BaAl2TiO6 (P4/mmm) / rSCAN / hole effective mass (harmonic mean over directions): 1.866 m_0